Calculated properties

MnFeAl2 (Pmmm) was studied in DFT-r2SCAN, where its density equals 5.17 g/cm³, its energy above competing phases equals 29 meV/atom, its cohesive energy equals 4.04 eV/atom and its states at Fermi level equals 0.40 per eV per atom.
Mn7Fe (Im-3m, #229) was studied in DFT-r2SCAN, where its largest atomic moment equals 3.61 μB, its magnetisation equals 0.52 T, its size of the spin polarisation at Fermi level equals 32 % and its lead of parallel spins over the best other order equals -221 meV per magnetic atom.
Within DFT-r2SCAN, Y16MgRu15O48 (P-1, #2) is found to have a shear modulus of 69 GPa and a Young's modulus of 185 GPa.
Sc6Pt5Ge (P2/m, #10) was studied in DFT-r2SCAN, where its volume equals 17.9 Å³ per atom.
Within DFT-r2SCAN, bcc Ta is found to have a density of 16.65 g/cm³, an energy above competing phases of 9 meV/atom, a cohesive energy of 7.96 eV/atom and a states at Fermi level of 1.23 per eV per atom. In experiments on it, the density is 16.6 g/cm³ (bulk) and the cohesive energy is 8.1 eV per atom (0 K).
Co at infinite dilution in Pd2B (Pnnm, #58) was studied in DFT-r2SCAN, where its heat of solution of Co on Pd's site equals 0.65 eV, its heat of solution of Co on Pd's site at saturation equals 1.04 eV, its change of volume by one atom of Co on Pd's site equals -4.2 Å³ and its binding energy of Co on Pd's site with a vacancy equals -0.04 eV.
Within DFT-r2SCAN, the (111) Y4Rh7As6 surface (Im-3m, #229) is found to have a surface energy of 1.25 J/m².
Within DFT-r2SCAN, ThCd3 (P63/mmc, #194) is found to have a bulk modulus of 73 GPa.